DFT results

AlCdPSe (R3m) / HSE06 / mean atomic volume 24 Å3/atom
Al4PdLaGe2 (R-3m) / HSE12 / mean atomic volume 20 Å3/atom
MgZn5O6 (P-3m1), -0.5% uniaxial strain along [0001] / MACE-MPA-0 (machine-learned potential) / mean atomic volume 10 Å3/atom
SnZn3O (Pm-3m) / LDA / mean atomic volume 15 Å3/atom
TiAuAgCs2S4 (C222), at 1.5 GPa / PET-OMAD-S (machine-learned potential) / mean atomic volume 25 Å3/atom
InIrRhTi (F-43m) / LDA / mean atomic volume 15 Å3/atom
TlSe-type InGaSe2 (I4/mcm) / r2SCAN / mean atomic volume 26 Å3/atom
LaBaS2F (P4/nmm) / HSE06 / mean atomic volume 26 Å3/atom